ZnAl2Te4 (C2/m) | DD-r2SCANH with spin-orbit coupling | calculated band gap Eg: 1.93 eV
rock-salt caesium fluoride | B3LYP | calculated band gap Eg: 7.32 eV; vs experiment: band gap 9.8 eV (single crystal, direct)
tetragonal BaB2Se4 (I422, No. 97) | PBE | calculated band gap Eg: 1.84 eV
K2NiF4-type Eu2TiO4 | r2SCAN+rVV10 | calculated band gap Eg: 0.00 eV
tetragonal Li2ZnCl4 (lithium zinc chloride) (I-4, No. 82) | r2SCANh | calculated band gap Eg: 6.25 eV
orthorhombic U3Pt4Ge4 (Immm, No. 71) | r²SCAN | calculated band gap Eg: 0.00 eV
hexagonal Y2Os3Ir (P6_3/mmc, No. 194) | PBE | calculated band gap Eg: 0.00 eV
orthorhombic CaSnO3 (calcium metastannate) (Pnma, No. 62) | HSE06 | calculated band gap Eg: 4.19 eV; vs experiment: optical gap 4.44 eV (perovskite)
tetragonal GdNb3Mo2H4 (P4/mmm, No. 123) | r²SCAN | calculated band gap Eg: 0.00 eV
TlAlTe2 (P21/c) | r2SCAN+rVV10 | calculated band gap Eg: 1.71 eV
CsCuF4 (P4/mmm) | HSE06 | calculated band gap Eg: 3.20 eV
orthorhombic NaGe2N3 (Cmc2_1, No. 36) | HSE06 | calculated band gap Eg: 4.04 eV